Simulation summary

Compound  Space group  Case  Functional  CBM depth below vacuum [eV]
SbAsTe3  C2/m, #12  nanosheet, 1L nanosheet  rVV10  4.38